First-principles data

- Mo4S7Se (space group P3m1, trigonal), biaxial ε_∥ = -4.5%, (0001) plane: PBE+D3(BJ) unit-cell edge length a 3.021 Å, unit-cell edge length c 24.71 Å, calculated density 5.842 g/cc, average nearest-neighbor distance 2.383 Å, shortest S–neighbor distance in the first coordination shell 2.366 Å, largest S–ligand distance in the first coordination shell 2.375 Å
- HfSn2SiO8 (space group Pmmm), +2% biaxial strain in the (001) plane, other dimensions held: rSCAN calculated E_g^dir 1.907 eV
- CuAl3 (space group P63/mmc, hexagonal): PBE (remark: doubtful) electronic density of states near the Fermi level (within about 0.2 eV) 0.389 states/eV per atom
- NiAs-type SnCu, -4.5% strain applied along the [0001] axis: LDA min. optical phonon freq. at Γ (imag. as negative) 132.7 1/cm